DFT results

Compound; Space group; System; Method; Remark; Result
the reaction HfH(cyclo[CCHCHCHCH])CpCl* → Hf(cyclo[CCHCHCHCH])CpCl* + H* on Hf/N-terminated HfN(100); -; -; RPBE//rev-vdW-DF2; this method puts whole depositions too far uphill; reaction energy E_rxn, non-interacting separate adsorbates 0.40 eV
amorphous indium gallium zinc oxide with an atomic ratio of In:Ga:Zn = 1:3:2; -; "O atom (bonded to 1 In, 1 Ga and 1 Zn; 3.87 Å from the defect) at an O vacancy (charge 0; the missing O was bonded to 2 Ga and 2 Zn; nearest metals Zn at 1.5 Å, Ga at 1.5 Å, Zn at 2.3 Å, Ga at 2.3 Å and Ga at 3.5 Å)"; r²SCAN; "not checked against measurements; a learned potential made the glass; with the core hole its sign may differ"; "O 1s binding energy shift in the initial-state approximation, relative to the O mean in the pristine film -0.14 eV; change in the atom's initial-state O 1s binding energy on introducing the defect -0.06 eV"
H-terminated 4H-SiC(0001) (one H per surface Si atom); -; band of the bend of SiH bonded to three C (10 modes per cell) at the reacting site before the step Si-H* + Hf(NMe2)4 → Si-Hf(NMe2)3* + HNMe2, lateral cell size 1.0 nm²; r²SCAN+rVV10; -; "intensity-weighted band centre (harmonic) 783 cm⁻¹; harmonic vibrational frequency upon H-to-D isotopic substitution 582 cm⁻¹"
decomposition of surface-bound AlF₃ to surface-bound AlF₂ and fluorine adatom on Pt(111); -; -; rev-vdW-DF2; -; "Al-F bond length in the transition state (breaking bond) 3.05 Å; abs(ν_imag) at the TS, rigid slab 55 cm⁻¹; net atomic Bader charges summed over the adsorbate in the transition state 0.13 e; ZPE correction to the forward barrier -0.02 eV"
GaAs (gallium arsenide); -; Mn substituting for Ga (Mn(Ga)), charge -1, spin 5/2, about Td symmetry, nucleus: As with 4 Ga at 2.44 to 2.45 Å, 6.2 Å from the atom with the most spin, mean of 12 alike; DD-PBE0 on HSE06 geometries; the isotropic part lacks core polarization; "A_iso(⁷⁵As) 4.79 MHz; ⁷⁵As dipolar hyperfine coupling A_dip (A∥ = A_iso + 2A_dip) 0.55 MHz"
atomic Cl adsorbed on Ni/Si-terminated NiSi(111) precovered with 0.6 iPr-dad per nm²; -; 1.54 nm² cell, iPr-dad: 1,4-diisopropyl-1,4-diazabutadiene; rev-vdW-DF2; -; shortest Cl-Si distance (adsorbate Cl, surface Si) 2.12 Å
quartz-type germanium dioxide; -; Pt substituting for Ge (Pt(Ge)); HSE; "spin-orbit coupling matters here, and is left out; less sure for a partly filled d or f shell; the host's gap may be too narrow"; "(-1/-2) thermodynamic transition level above the valence band edge 5.02 eV; (-1/-2) thermodynamic transition level below the conduction band edge 0.56 eV"
Sn on Zn's site with added H near the interface of amorphous Al2O3 on ZnO(11-20); -; 2.3 Å from interface 1 on the ZnO side; TASK; "one site in one model; one charge is only metastable; the same calculation in HSE06 missed its lab check"; ε(+3/+2) − E_VBM, ZnO 2.26 eV
bare W(110); -; "surface W atom (bonded to 10 W, and to F of the adsorbate; 0.1 Å above the adsorbate-free surface's top heavy atom; one of 4 alike) beside reacted CF3 (split into CF (on W) and 2 × F (on W)), coverage 0.88 per nm²"; RPBE ΔSCF on r²SCAN+rVV10 geometries; "its lab check passed, but had no case like this; other products may be lower"; "EB(W 4f7/2) (EF = 0, calibrated to one experimental line) 31.39 eV; W 4f7/2 BE shift from the substrate signal 0.00 eV"
2H-WSe₂ (space group P63/mmc) doped with 2.0×10²¹ cm⁻³ oxygen occupying 6.25% of the selenium sites; -; bulk layered material, ordered neutral dopants, lattice constants fixed at pristine r2SCAN+rVV10 values, SOC neglected; r²SCAN on r²SCAN+rVV10 geometries; not checked against measurements; "CB velocity ratio (doped/undoped, corrected for zone folding, at the EF expected for 1 e⁻ per dopant) 0.81; Bloch character of the unfolded conduction band at the filling level for one electron per dopant atom 72 %; O-derived fraction of the conduction band (CB) at the nominal Fermi level for one electron per impurity 2.0 %; projection of the pristine host conduction band onto the atom the dopant replaces, at the Fermi energy assuming one electron per dopant 2.3 %"
extra Ti atom in porous organosilicate glass (SiCOH) with two methyl groups to three Si; -; q = 0, average of the lowest-energy sites of the cells; r²SCAN; the glass is a bond-switching model; "Bader charge on the Ti atom 1.70 e; spin moment of the whole cell (N↑ − N↓) 1.3 μ_B"
non-polar orthorhombic HfO₂ (space group Pbcn) co-doped with 6.25 cat.% Ba and 12.5 cat.% Nb; -; stress-free, Hf₂₆Nb₄Ba₂O₆₄ SQS supercell, one configuration; GGA-PBEsol; not checked against measurements; ΔE vs. Pca2_1 -7.2 meV per formula unit
ScAl; Pm3̄m; vacancy-mediated Cr diffusion, on the Sc sublattice, in a pair with one Sc vacancy; optB86b-vdW on r²SCAN geometries; "not checked against measurements; the whole cell distorts, so it may depend on the cell's size; an upper bound; activation energies built on it missed their lab check"; "3D migration barrier 1.54 eV; maximum saddle-point energy of the dopant-moving jumps, with the lowest dopant–vacancy pair as zero 1.41 eV"
Si₀.₅Ge₀.₅(100) (2×1) reconstruction with one F on each atom of the dimers; -; etch step (*GeF)(*Si)2SiF + F(g) → (*GeF)(*Si)SiF2 + *Si• (F• breaking the Si-Si back bond), initial Si coordination: F at 1.59, Si at 2.35, Si at 2.36, Ge at 2.47 Å, lateral cell area 1.22 nm²; HSE06-D3(BJ)//r²SCAN+rVV10; "not checked against measurements; its electronic state is in doubt; one random arrangement of the alloy"; "reaction energy relative to the separated reactants -3.38 eV; minimum ΔE_rxn over the sites sampled (separated reactants → product) -3.53 eV"
amorphous indium gallium zinc oxide with an atomic ratio of In:Ga:Zn = 10:1:1; -; "O atom (bonded to 2 In and 1 Zn; 3.77 Å from the defect) at an O vacancy holding two H (charge +2; as one H on metal and a hydroxyl; the missing O was bonded to 2 In and 1 Ga; nearest metals Ga at 1.8 Å, In at 2.0 Å, In at 2.3 Å, In at 3.2 Å and In at 3.5 Å)"; HSE06 on r²SCAN geometries; "such values missed their lab check; a learned potential made the glass"; electric quadrupole coupling constant C_Q of the O-17 nucleus 4.23 MHz
non-crystalline In-Zn oxide of metal composition In:Zn = 1:5; -; "O atom (bonded to 1 In and 3 Zn; 2.93 Å from the defect) at interstitial H (charge +1; as a hydroxyl; nearest metals Zn at 2.4 Å, Zn at 2.4 Å, Zn at 2.6 Å, Zn at 2.6 Å and In at 2.7 Å)"; LAK on r²SCAN geometries; "such values missed their lab check; a learned potential made the glass"; electric quadrupole coupling constant C_Q of the O-17 nucleus 1.09 MHz
hydroxylated monoclinic HfO2(001), with 7.6 bridging OH per nm²; -; "surface Hf atom (bonded to 6 O, and to O of the adsorbate; 1.1 Å below the adsorbate-free surface's top heavy atom) beside reacted HCOOH (split into CHO2 (on Hf) and H (on O)), coverage 0.95 per nm²"; HSE06 ΔSCF on r²SCAN+rVV10 geometries; "its lab check passed, but had no case like this; its calibration, in a metal, may not carry over; other products may be lower; less sure for a transition metal in a compound"; Hf 4f7/2 core ionization energy (relative to the vacuum level of the surface with no adsorbate, calibrated using one experimental peak) 21.83 eV
non-crystalline Ga-Zn oxide of metal composition Ga:Zn = 1:5; -; "O atom (bonded to 3 Zn; 2.36 Å from the defect) at interstitial H (charge -1; as a hydroxyl; nearest metals Ga at 2.4 Å, Zn at 2.6 Å, Zn at 2.7 Å, Zn at 2.8 Å and Zn at 2.8 Å)"; LAK on r²SCAN geometries; "such values missed their lab check; a learned potential made the glass; metals trap two of the electrons, and in HSE06 such forms are almost never as stable as charge +1; includes a lasting rearrangement of the glass"; electric quadrupole coupling constant C_Q of the O-17 nucleus 4.28 MHz
CdTe (cadmium telluride); -; vacancy-H pair (Vac(Te)–Hᵢ), charge -1, C2v symmetry, local vibrational mode: the 3rd highest of 3, a bend or wag of H across its bonds to Cd and Cd; HSE06 at r²SCAN's lattice; the cell may be too small; harmonic mode frequency ω (64-site supercell, Brillouin zone sampled at one point) 466 cm⁻¹
Ta₅N₆; P6₃/mcm; diffusion of interstitial H, without tunneling correction, fastest diffusion direction [001]; r²SCAN+rVV10 + harmonic transition-state theory on rescaled r²SCAN geometries and vibrations; "not checked against measurements; the real crystal is probably full of vacancies, unlike this ideal one; most of the impurity would be trapped at vacancies, so a measured diffusivity would be lower"; "log₁₀ D (D in m²/s) at 100 °C -28.4; log₁₀ D (D in m²/s) at 400 °C -18.3; log₁₀ D (D in m²/s) at 800 °C -13.6; activation energy for diffusion from the Arrhenius slope at 400 °C 1.68 eV; log10 D0 (D0 in m²/s, T = 400 °C) -5.7"
rutile tin dioxide; -; Ca substituting for Sn (Ca(Sn)), spin-polarized, total moment 2 μB at charge state 0 and 1 μB at charge state -1; r²SCAN; "the spin is unsure; this method missed its lab check"; "(0/-1) thermodynamic transition level above the valence band edge 0.06 eV; (0/-1) thermodynamic transition level below the conduction band edge 1.71 eV"
AlN (aluminum nitride); P6₃mc; Al PKA, wurtzite, PKA bonded to 4 N, 192-atom supercell at 0 K, recoil direction [-0.73 1 -0.27 -0.28], 43° from the direction to a bonded neighbor, impact parameter 1.0 Å with the N atom 3.5 Å ahead, single trajectory at a PKA energy of 88.7 eV; PBEsol on r²SCAN geometries; not checked against measurements; E_stored (relaxed defect configuration) 7.21 eV
V_Si near the interface of SiO₂ on the polar faces of 4H-SiC, model 4; -; SiO₂ on carbon-face (0001̄) 4H-SiC, site in the SiC 6.4 Å away from interface 2, with 4 nearest-neighbour C; HISS; "one site in one model; the defect moves or rebonds away from this site; the same calculation in HSE06 missed its lab check"; position of the +2/+1 charge transition level relative to the valence-band maximum of 4H-SiC 1.40 eV
hydroxylated wurtzite ZnO(0001) (5.6 bridging OH/nm²); -; "C atom (in CH4GaO; bonded to 3 H and Ga) of the adsorbed product of the step O-GaMe2* + H2O → O-GaMe(OH)* + CH4 (earlier: GaMe3 binds at O-H and loses Me as CH4), coverage = 0.92/nm2"; PBEsol ΔSCF on r²SCAN+rVV10 geometries; "its lab check passed, but had no case like this; the slab has an unscreened polarization field; the slab's own field lowers the top's lines by roughly 0.2 eV against the substrate's; the product may have lower forms"; C 1s core ionization energy (relative to the vacuum level of the surface with no adsorbate, calibrated using one experimental peak) 287.62 eV
otherwise hydrogen-covered silicon (110) face; -; "band of the Si-Cl stretch of Cl bonded to Si (mixed with the motion of the slab's own bonds; 3 modes per cell) at the reacting site after the step SiH2Cl2(g) → SiH2Cl* + Cl* (at two bonded surface atoms (bare Si and bare Si)), lateral cell size 1.3 nm²"; GGA-PBEsol; the product may have lower forms; intensity-weighted band centre (harmonic) 522 cm⁻¹
AlH3(N(CH3)3) adsorbed on Al/Ni-terminated NiAl(110) precovered with 1.2 iPr-dad per nm²; -; 1.64 nm² cell, iPr-dad: 1,4-diisopropyl-1,4-diazabutadiene; optB88-vdW//rev-vdW-DF2; "the same calculation in rev-vdW-DF2 missed its lab check on clean surfaces; the clean surface's cell may differ in width"; coverage-induced change in adsorption energy from the clean surface (positive if weaker) 0.11 eV
the reaction AlCl2* → AlCl* + Cl* on Al/Cu-terminated θ-CuAl2(101); -; -; r²SCAN+rVV10//rev-vdW-DF2; this method puts whole depositions too far uphill; reaction energy E_rxn, non-interacting separate adsorbates -0.18 eV
aqueous Si-N scission of Si(NH₂)F₂-N(SiH₃)₂ (SiN cluster model) by 2 HF; -; associative mechanism, 3 additional explicit waters, preformed etchant complex at 1 mol/L; LC-ωPBE-D3(BJ)/SMD//B3LYP-D4; this method missed its lab check; "ΔG of the reactant complex vs. separated reactants (25 °C) 36.0 kJ mol⁻¹; relative Gibbs energy of intermediate 1 (adduct, 25 °C, separated reactants = 0) -29.6 kJ mol⁻¹; Gibbs free energy ΔG at 25 °C of the second transition state, in which the Si–F bond forms and hydrogen is transferred, referenced to infinitely separated reactants -19.9 kJ mol⁻¹; ΔG(IM2) relative to isolated reactants (adduct, T = 25 °C) -48.9 kJ mol⁻¹; relative free energy of TS3 (2 H transfers, 25 °C, isolated reactants = 0) -44.5 kJ mol⁻¹; Gibbs free energy of the third intermediate (adduct) relative to the separated reactants at 25 °C -94.2 kJ mol⁻¹"
cubic BAs; F-43m; Ca migration by the interstitial mechanism, path: the lowest for long-range travel, charge +2; GGA-PBEsol; not checked against measurements; "lowest principal value of the elastic dipole difference, saddle point minus orientation-averaged ground state (positive = expansive) -16.1 eV; ΔP2 (ΔP1 ≤ ΔP2 ≤ ΔP3), principal values of the saddle-point elastic dipole minus the orientation-averaged ground-state dipole, positive = expansive 11.8 eV; largest principal value of the saddle-point elastic dipole tensor relative to the orientationally averaged ground-state dipole tensor (positive for lattice expansion) 11.8 eV"
Al2SiO5 on GaN(0001); -; "N atom (bonded to 1 Si at 1.89 Å and 3 Ga at 1.97 to 1.98 Å; bonded to the added Si; 1.6 Å into the GaN from the interface at the Ga face (0001) of GaN) at a Ga dangling bond (backed by three N) with Si in place of the Ga (charge 0; 0.7 Å into the GaN from the interface at the Ga face (0001) of GaN) in a stack"; HSE; one small model of the interface; ground-state intrinsic atomic orbital (IAO) charge on the nitrogen atom -0.87 e
non-crystalline In-Zn oxide of metal composition In:Zn = 2:1; -; "O atom (bonded to 2 In and 2 Zn; 3.14 Å from the defect) at an O vacancy with one H 3.3 Å away (charge -1; as H on metal; the missing O was bonded to 3 In and 1 Zn; the metals nearest to the vacant site are In at 1.8 Å, In at 1.9 Å, In at 2.0 Å, In at 3.4 Å and In at 3.5 Å)"; r²SCAN; "not checked against measurements; a learned potential made the glass; metals trap two of the electrons, and in HSE06 such forms are almost never as stable as charge +1; without the cell's charged background, about 0.2 eV higher per unit of positive charge; with the core hole its sign may differ"; "O 1s binding energy shift in the initial-state approximation, relative to the O mean in the pristine film 0.08 eV; change in the atom's initial-state O 1s binding energy on introducing the defect 0.24 eV"
Ca-doped tetragonal (P42/nmc) Hf₀.₅Zr₀.₅O₂ with Ca on 6.25% of cation sites and compensating vacancies on 3.12% of O sites; -; epitaxially strained to the (111) plane of the polar phase at +2% biaxial strain, in its own lowest-energy orientation, single Hf₁₅Zr₁₅Ca₂O₆₂ SQS; r²SCAN+rVV10; the tetragonal cell is distorted, and is tetragonal only on average; mean bond length around Ca 2.373 Å